DFT results

Calculations on a surface In atom (bonded to 3 P, and to C of the adsorbate; level with the adsorbate-free surface's top heavy atom) beside the adsorbed product of the step InMe3 → InMe2* + Me* on bare InP(110) (coverage 0.68 per nm²) with r2SCAN on r2SCAN+rVV10 geometries (remark: the product may have lower forms) yield an In Bader charge (ground state) of 1.02 e and a Bader charge on In in the core-hole state, including the charge of the hole of 1.20 e. Calculations on interstitially incorporated In in amorphous WO₃ (net charge +3, mean of the cells) with r2SCAN meta-GGA (remark: a learned potential made the glass) yield a Bader charge of In at the transition state of migration of 2.02 e, a total spin magnetic moment at the top of the migration barrier of 0.0 μB, a minimum In–neighbour separation at the saddle point of the migration path of 1.98 Å and a saddle-point strain energy of the amorphous network during migration of 4.05 eV.